CaGe2 (P-3m1), Ca-site Cd, 1 in every 9 substituted
functional: rSCAN
remark: doubtful: it includes the strain energy of another functional's geometry
substitution energy: 1.74 eV

FePd (R-3m)
functional: DFT (PBE)
remark: without LO-TO splitting
ω_max(Γ): 231 1/cm

hcp Ag (P63/mmc), neutral Ag vacancy, supercell size: 36 atoms
functional: DFT (PBEsol)
remark: doubtful: the k-mesh, or the interpolation on it, may be too coarse
density of states within about 0.4 eV of the Fermi energy: 0.300 states/eV per atom

GeHfO8Sn2 (Cmm2), neutral O vacancy (site 3 of 4), supercell size: 24 atoms
functional: mBJ
calculated largest spacing between adjacent energy levels near the Fermi level: 2.932 eV
calculated occupied-unoccupied gap: 2.932 eV